## orthorhombic IrNb (space group #51)
r2SCAN results
reflectance (450 nm): 57 %
reflectance (550 nm): 55 %
reflectance (633 nm): 55 %
reflectance (650 nm): 54 %

## tau-boride Ni21B6Sb2
r2SCAN results
reflectance (450 nm): 47 %
reflectance (550 nm): 51 %
reflectance (633 nm): 57 %
reflectance (650 nm): 58 %

## SrIn2GeSi (space group P3m1)
r2SCAN results
reflectance (450 nm): 59 %
reflectance (550 nm): 50 %
reflectance (633 nm): 49 %
reflectance (650 nm): 50 %

## monoclinic Au2Ag3Pd2 (space group #12)
r2SCAN results
reflectance (450 nm): 52 %
reflectance (550 nm): 56 %
reflectance (633 nm): 61 %
reflectance (650 nm): 62 %

## hcp Sc (space group P63/mmc)
r2SCAN results
reflectance (450 nm): 59 %
reflectance (550 nm): 54 %
reflectance (633 nm): 53 %
reflectance (650 nm): 52 %

## tetragonal AlZnZr4 (space group #97)
r2SCAN results
reflectance (450 nm): 60 %
reflectance (550 nm): 63 %
reflectance (633 nm): 58 %
reflectance (650 nm): 58 %

## cubic Ni6La12Sb (space group #204)
r2SCAN results
reflectance (450 nm): 50 %
reflectance (550 nm): 53 %
reflectance (633 nm): 54 %
reflectance (650 nm): 55 %

## SrGaGe (space group P63/mmc)
r2SCAN results
reflectance (450 nm): 42 %
reflectance (550 nm): 41 %
reflectance (633 nm): 43 %
reflectance (650 nm): 43 %